Calculated properties

## amorphous SiO2 with 4.1 OH per nm², reaction [C7H17NO2Si]H* + Ru(EtCp)2 → [C7H17NO2Si]Ru(EtCp)* + EtCpH (Ru(EtCp)2 = bis(ethylcyclopentadienyl)ruthenium) at a full inhibitor layer of (3-aminopropyl)triethoxysilane (bound by APTES + H* → SiC7H18NO2* + C2H6O; 1.4 per nm²), 1.45 nm² cell, gas at 10 Pa
transition-state theory on HSE06-D3(BJ)//r2SCAN+rVV10 results
remark: not checked against measurements; one patch of a glass that a learned potential made; the separated products may be too high; the slab has a lower form; with estimated vibrations
Arrhenius activation energy of desorption of the gaseous product (250 °C): 0.91 eV
log10 of the rate constant of desorption of the gaseous product in s⁻¹ (250 °C): 11.8

## hydroxylated monoclinic HfO2(-111) slab with a terminal OH density of 2.3 nm⁻² and a bridging OH density of 2.3 nm⁻², reaction O-H* + MoOCl4 → O-MoOCl3* + HCl, 1.31 nm² cell
HSE06-D3(BJ)//r2SCAN+rVV10 results
remark: not checked against measurements
reaction energy (from the separated reactants to the separated products): -1.21 eV

## clean (100)-oriented TiN surface, reaction Mo(CO)6 → Mo(CO)5* + CO* at a full inhibitor layer of butylphosphonic acid (bound by BuPO3H2 → PC4H10O3* + ½ H2; 5.6 per nm²), less one molecule per cell,, 1.78 nm² cell, gas at 10 Pa
transition-state theory on rev-vdW-DF2//r2SCAN+rVV10 results
remark: not checked against measurements; a surface atom is drawn up, over an unknown barrier; from a constrained structure, not a true saddle; its electronic state is in doubt; with estimated vibrations
log10 of the rate constant of the reaction from the adsorbed state in s⁻¹ (250 °C): -49.4

## clean (110) surface of tungsten, reaction MoO2Cl2 → MoO2Cl2* (between the inhibitors) at a full inhibitor layer of butanethiol (bound by BuSH → C4H9S* + ½ H2; 6.1 per nm²), less one molecule per cell,, 1.48 nm² cell
r2SCAN+rVV10 results
remark: not checked against measurements; the adsorbed precursor is ionized, so this holds only at about one per cell; the inhibitors move aside, over an unknown barrier; the reference layer relaxed to a lower form; the top may be a constrained point on the way into the layer
activation barrier (from the adsorbed state): 0.11 eV

## clean (0001) surface of ruthenium, reaction Ru(tmm)(CO)3 → Ru(tmm)(CO)2* + CO* (Ru(tmm)(CO)3 = tricarbonyl(trimethylenemethane)ruthenium) at a full inhibitor layer of benzenethiol (bound by PhSH → C6H5S* + ½ H2; 1.9 per nm²), less one molecule per cell,, 1.57 nm² cell
rev-vdW-DF2//r2SCAN+rVV10 results
remark: not checked against measurements; the inhibitors move aside, over an unknown barrier
reaction energy (from the separated reactants to the adsorbed products): -3.36 eV